Computed values

At the r2SCAN+rVV10 level, P on S's site in free-standing monolayer WS2 (2H) under 2% biaxial compression (remark: depends on the cell's size; a carrier spreads over the cell; such values missed their lab check) shows a transition level above valence band (0/-1) of 0.52 eV, a transition level below conduction band (0/-1) of 1.59 eV and a transition level relative to the vacuum level (0/-1) of -5.35 eV.